DFT results

1. OsIr3 (space group Pm-3m), (211) facet: r2SCAN vacuum work function 5.2 eV
2. Ag2TeSe2 (space group C2/m), (20-1) facet: r²SCAN+rVV10 vacuum work function 5.1 eV
3. SnV2O6 (space group P-31m), (10-12) facet: r2SCAN vacuum work function 5.7 eV
4. Tm5Al2O2 (space group Imma), (011) surface: r2SCAN vacuum work function 3.4 eV
5. NdCF (space group C2/m), (001) facet: r²SCAN+rVV10 vacuum work function 2.9 eV
6. HoFeCo (space group Imma), (103) surface: r2SCAN vacuum work function 3.4 eV
7. W2C (space group Pbcn), (121) facet: r2SCAN vacuum work function 4.8 eV; vs lab value: W2C (phase not stated): work function 4.58 eV (Richardson value, A = 190 A/cm2K2, thermionic emission)
8. Y5Au2 (space group C2/c), (20-1) surface: r2SCAN vacuum work function 3.3 eV